First-principles data

crystal	symmetry	system	theory	remark	result
Ar–Tl pair (neutral atoms, isolated)	-	lowest state found, E(AB) − E(A) − E(B)	scalar-relativistic r2SCAN	not checked against measurements; lacks spin-orbit coupling, which matters here	interaction energy (1.6 Å apart) 18.50 eV; interaction energy (1.8 Å apart) 9.198 eV; interaction energy (2 Å apart) 4.600 eV; interaction energy (2.2 Å apart) 2.281 eV; interaction energy (2.4 Å apart) 1.100 eV; interaction energy (2.6 Å apart) 0.503 eV
Al3Li	Pm-3m, No. 221	substitutional Al on the Li sublattice paired with a single Li vacancy	RPBE	not checked against measurements	binding energy (positive if they attract) (Li vacancy and Al on Li's site) 0.01 eV
adlayer of CH on Si-terminated IrSi(011) (axes b < a < c)	-	A = 1.57 nm²	RPBE//rev-vdW-DF2	not checked against measurements; the surface itself rearranges; lies above a mixture of thinner and denser layers in rev-vdW-DF2	mean formation energy per adsorbate (2.5 per nm², against CH4(g) and H2(g)) 2.12 eV; mean formation energy per adsorbate (5.1 per nm², against CH4(g) and H2(g)) 2.14 eV
Cl–Ar pair (neutral atoms, isolated)	-	lowest state found, E(AB) − E(A) − E(B)	scalar-relativistic PBE0	not checked against measurements	interaction energy (1.6 Å apart) 9.042 eV; interaction energy (1.8 Å apart) 4.416 eV; interaction energy (2 Å apart) 2.058 eV; interaction energy (2.2 Å apart) 0.907 eV; interaction energy (2.4 Å apart) 0.375 eV; interaction energy (2.6 Å apart) 0.143 eV
hydroxylated (-111) surface of monoclinic HfO2 with 2.3 terminal and 2.3 bridging OH groups per nm²	-	C atom (bonded to 2 H, N and C) of intact adsorbed (3-aminopropyl)triethoxysilane, adsorbed at a surface density of 0.76 × 10¹⁴ per cm²	PBEsol ΔSCF on r2SCAN+rVV10 geometries	its lab check passed, but had no case like this; partly dissociated, with a bond stretched by over 18%; a bond of the surface opens	core-level C 1s binding energy (from the vacuum level of the adsorbate-free surface, calibrated to one measured line) 291.01 eV
Al3Sc	Pm-3m, No. 221	scandium antisite on the aluminum site paired with aluminum interstitial, lowest-energy structure identified	r2SCAN + dilute-defect thermodynamics with r2SCAN vibrations	not checked against measurements	log10 of the equilibrium concentration per lattice site at 400 °C (stoichiometric crystal) -28.0; log10 of the equilibrium concentration per lattice site at 400 °C (0.2 at.% excess Al) -35.2; log10 of the equilibrium concentration per lattice site at 400 °C (0.2 at.% excess Sc) -21.2
fluorinated wurtzite ZnO(10-10), with 11.9 F per nm²	-	reaction Zn* + 2 F* + Zn(C2H5)2(g) → Zn vacancy + 2 ZnF(C2H5)(g) at a top Zn atom (originally bonded to 4 F and 1 O), 1.34 nm² cell	r2SCAN+rVV10	this method missed its lab check on which materials etch; the surface is metastable, as it has a lower form	overall reaction energy per atom removed 2.16 eV
a-SiO2 slab with 4.1 surface OH per nm²	-	reaction [C5H13O2Si]* + Ru(tmm)(CO)3 → [C5H13O2Si]Ru(tmm)(CO)2* + CO (Ru(tmm)(CO)3 = tricarbonyl(trimethylenemethane)ruthenium) at a full inhibitor layer of trimethoxy(propyl)silane (bound by Si(nPr)(OMe)3 + H* → SiC5H13O2* + CH4O; 2.8 per nm²), less one molecule per cell,, in-plane cell area 1.45 nm², pressure of the gas 10 Pa	transition-state theory on r2SCAN+rVV10	not checked against measurements; an unconfirmed saddle; one patch of a glass that a learned potential made; the slab has a lower form; with estimated vibrations	log10 of the net rate per site in s⁻¹, ignoring competing reactions (150 °C) -17.4; log10 of the net rate per site in s⁻¹, ignoring competing reactions (250 °C) -14.4; log10 of the net rate per site in s⁻¹, ignoring competing reactions (350 °C) -12.3
SiH2F2 on a tetragonal MoSi2(110) surface terminated by both Mo and Si atoms	-	-	r2SCAN+rVV10//rev-vdW-DF2	the same calculation in rev-vdW-DF2 missed its lab check	adsorption energy (negative if bound) -1.44 eV; formation energy (against HF(g), SiH4(g) and H2(g)) -4.05 eV
the gas-phase dissociative electron attachment e⁻ + Ge(OH)3 → Ge(OH)2⁻ + OH	-	-	r2SCAN-D4//ωB97X-D3(BJ)	not checked against measurements	thermochemical threshold energy at 0 K 1.99 eV
NH adsorbed on TiN(111), with a full layer of NH in the places of the next N	-	undissociated, 1.08 molecules/nm²	r2SCAN+rVV10	not checked against measurements; an idealized termination; a bond of the surface opens	adsorption energy (negative if bound) -2.83 eV
Ru(0001) (clean surface)	-	O atom (in CO; bonded to C) of reacted COS (split into CO (on Ru) and S (on Ru)), adsorbed at a surface density of 0.99 × 10¹⁴ per cm²	r2SCAN ΔSCF on r2SCAN+rVV10 geometries	not checked against measurements; other products may be lower	core-level O 1s binding-energy shift (relative to O bonded to C in gaseous COS, after adding the adsorbate-free surface's work function) -3.66 eV; initial-state part of the O 1s shift (relative to O bonded to C in gaseous COS, after adding the adsorbate-free surface's work function) -0.34 eV; final-state (screening) part of the O 1s shift (relative to O bonded to C in gaseous COS, after adding the adsorbate-free surface's work function) -3.32 eV
NiCp(NO) adsorbed on Ni/Si-terminated NiSi(010) (axes b < a < c)	-	-	RPBE//rev-vdW-DF2	the same calculation in rev-vdW-DF2 missed its lab check	adsorption energy (negative if bound) -1.33 eV; formation energy (against Ni(s), CH4(g), NH3(g), H2O(g) and H2(g)) 8.27 eV
tetragonal SrTiO3	I4/mcm	vacancy of Sr next to interstitial H, charge 0, spin 1/2, about C1 symmetry	PBEsol on HSE06 geometries	this charge is never the stable one; some of the distortion may be the host's own	net spin on all the H atoms 0.00 electrons; net spin on all the O atoms 1.09 electrons; net spin on all the Sr atoms -0.01 electrons; net spin on all the Ti atoms -0.08 electrons
O vacancy close to the interface of polar 4H-SiC surfaces with nitrided SiO2	-	5.4 Å into the amorphous SiO2 from interface 2, the C face, (000-1), of 4H-SiC against nitrided SiO2, at a site bonded to 2 Si, Fermi level at the VBM of 4H-SiC, against O2 molecules	HSE	one site in one model; a lower state of another sort isn't counted; not converged with the cell's size; not checked against measurements	formation energy (charge +2) 4.34 eV
gaseous WFCl3	-	name: trichlorofluorotungsten	CCSD(T)//ωB97X-D3(BJ)	not checked against measurements	vertical ionization energy 8.44 eV; adiabatic ionization energy 8.21 eV; adiabatic electron affinity 2.34 eV; anion vertical detachment energy 3.41 eV
thermally driven ALD of molybdenum on Mo(321) with [MoCp(η3-C3H5)(CO)2] in the first half-cycle and O3 in the second	-	doses: 10 Pa for 2 s then 100 Pa for 10 s, with 5 s purges	a mean-field microkinetic model on optB88-vdW//rev-vdW-DF2 (worse than guessing on published processes)	this model missed its lab check; every site acts as a step edge in the model; the precursor already loosens a ligand as it lands; the model has no sink for the precursor's carbon, so any that stays limits growth; saturation is unsure, as dense layers rebuild the surface; self-limited growth	net Mo growth per cycle (300 °C) 2.9 atoms/nm²; net Mo growth per cycle (400 °C) 2.5 atoms/nm²
Ir(111) (clean surface)	-	C atom (in C8H13Pt; bonded to 3 C) of the adsorbed product of the step Pt(MeCp)Me3 → Pt(MeCp)Me2* + Me*, adsorbed at a surface density of 0.98 × 10¹⁴ per cm²	r2SCAN ΔSCF on r2SCAN+rVV10 geometries	its lab check passed, but had no case like this; the product may have lower forms	core-level C 1s binding energy (from the Fermi level, calibrated to one measured line) 283.49 eV
the aqueous equilibrium [Zn(H2O)6]²⁺ + C4H4O4²⁻ ⇌ [Zn(C4H4O4)(H2O)5] + H2O	-	ligand, in any protonation state: succinate	ωB97M-V/SMD//B3LYP-D4 with 12 explicit outer waters	this method missed its lab check; the method's mean absolute error on like measurements is 1.8 log units	log10 of the binding constant at 25 °C 5.9; standard Gibbs energy of reaction at 25 °C -33.5 kJ/mol
a-InGaZnO (In:Ga:Zn = 1:4:1)	-	O atom (bonded to 3 Ga and 1 Zn; to 1 In and 2 Ga without the defect; 3.34 Å from the defect) at an O vacancy holding one H (charge -1; as H on metal; the missing O was bonded to 3 Ga; nearest metals Ga at 1.8 Å, Ga at 2.0 Å, Ga at 2.3 Å, In at 2.8 Å and Ga at 2.9 Å)	r²SCAN	such values missed their lab check; a learned potential made the glass; metals trap two of the electrons, and in HSE06 such forms are almost never as stable as charge +1; includes a lasting rearrangement of the glass	quadrupole coupling C_Q of ¹⁷O -3.51 MHz; field-gradient asymmetry η 0.77
rhombohedral InGaZnO4 (R3m) with Sr substituting for 25% of the Zn (3.1×10²¹ dopants per cm³)	-	periodically doped crystal, Ga and Zn segregated by layer, neutral dopants, cell held at the pristine r2SCAN size and shape, no spin-orbit interaction	TASK on r2SCAN geometries	not checked against measurements	dopant scattering potential for electrons (rms matrix element times cell volume, between states 1.12 Å⁻¹ apart and 2.69 eV from the band edge) 44 eV Å³
amorphous Na2Si2O5	-	reaction Si-O + H2O → Si-OH + H-O of one molecule with one Si-O bond, at one 1.57 Å bond picked for a low transition state, with the attacked Si bonded to 4 O, and the leaving O to 1 Si and 3 Na at angles of 119°, 119° and 120° to the bond	r2SCAN+rVV10	a learned potential made the glass; other bonds change too	zero-point correction to the energy of the molecule beside the bond before it reacts (relative to the free gas and the empty glass) 0.11 eV
gas-phase dissociative ionization e⁻ + GeMe3(OAc) → GeMe3⁺ + OAc + 2 e⁻	-	-	PBE0-D3(BJ)//ωB97X-D3(BJ)	not checked against measurements	thermochemical threshold energy at 0 K 10.48 eV
amorphous oxide of In and Ga in the atomic ratio 3:1	-	O atom (bonded to 2 In and 1 Ga; 1.65 Å from the defect) at interstitial H (charge -1; as a hydroxyl; nearest metals In at 2.6 Å, In at 2.6 Å, In at 2.7 Å, Ga at 2.8 Å and Ga at 2.9 Å)	r²SCAN	such values missed their lab check; a learned potential made the glass; it may ionize in a larger cell; metals trap two of the electrons, and in HSE06 such forms are almost never as stable as charge +1	quadrupole coupling C_Q of ¹⁷O 3.33 MHz; field-gradient asymmetry η 0.60
WF6 adsorbed on fluorinated α-Al2O3(0001), with 15.3 bridging F per nm²	-	coverage 0.73 per nm², intact	r2SCAN+rVV10	not checked against measurements	adsorption energy (negative if bound) -0.28 eV
formation of separated TiF4⁻ and PH3 from the weakly bound fragment complex TiF4(PH3)⁻ in the gas phase	-	-	ωB97M-V//ωB97X-D3(BJ)	not checked against measurements	dissociation energy at 0 K 0.16 eV
gas-phase dissociative electron attachment e⁻ + GeMe(NH2)2 → GeMe(NH2)⁻ + NH2	-	-	PBE0-D3(BJ)//ωB97X-D3(BJ)	not checked against measurements	thermochemical threshold energy at 0 K 1.91 eV
1T-HfSe2 monolayer, free-standing, with adjacent upper-face and lower-face Se vacancies at minimum separation and one Ir atom	-	-	HSE06+rVV10 on r2SCAN+rVV10 geometries	the same calculation in r2SCAN+rVV10 missed its lab check; the empty opening is metastable	binding energy (at its deepest site, against the free atom, positive if bound) 8.37 eV; energy relative to the free atom (at the transition state for passing through) -6.79 eV; energy relative to an adatom on the pristine sheet (at its deepest site) -3.59 eV; energy relative to an adatom on the pristine sheet (at the transition state for passing through) -2.01 eV
unmodified tantalum (110)	-	ordered monolayer of the phosphonic acid C6H7O3P (R-PO(OH)2 → RPO3H* + ½ H2, R = phenyl), 3.72 molecules/nm², 2 per cell	optB88-vdW on rev-vdW-DF2 geometries	not checked against measurements; noisy by about 0.05 eV	work function of the uncoated surface 4.98 eV
InGaZnO4	P2/m, No. 10	nitrogen dopant on an oxygen site paired with a zinc antisite on the gallium site, Ga and Zn ordered in rows, charge +1, spin 1/2, on the O site with 2 Ga and 2 Zn at a mean 1.99 Å, about Cs symmetry, nucleus: In with 6 O at 2.11 to 2.21 Å, 2.97 Å from the atom with the most spin	PBEsol on HSE06 geometries	this charge is never the stable one	quadrupole coupling eQVzz/h of ¹¹⁵In 133 MHz; net spin on the atom (in its Voronoi cell) 0.000 electrons
Zr7As4	C2/m, No. 12	structure optimized with r2SCAN, axes chosen so that a > c > b	LAK + Boltzmann transport with a constant mean free path	not checked against measurements	transverse orbital magnetoresistance Δρ/ρ (averaged over three axes, with field times mean free path at 100 T nm) 4.2 %; transverse orbital magnetoresistance Δρ/ρ (averaged over three axes, with field times mean free path at 1000 T nm) 91 %; longitudinal orbital magnetoresistance Δρ/ρ (averaged over three axes, with field times mean free path at 100 T nm) 2.4 %; longitudinal orbital magnetoresistance Δρ/ρ (averaged over three axes, with field times mean free path at 1000 T nm) 42 %
Cu	Fm-3m, No. 225	silicon impurity atom on the (111) facet, Si adsorbed against a close-packed step (type B, triangular microfacet), adatom spacing 7.6 Å along the step, unreconstructed vicinal (332) with 11.7 Å terraces	GGA-PBEsol	-	height above the unrelaxed step edge -0.25 Å; offset from the unrelaxed step edge towards the lower terrace 1.97 Å; shortest Si-Cu distance 2.33 Å